DFT-r2SCAN run on Ba2GdPaO6 [Fm-3m] finished: minimum Pa–O interatomic distance = 2.17 Å, minimum Gd–O interatomic distance = 2.26 Å, minimum Ba–O interatomic distance = 3.13 Å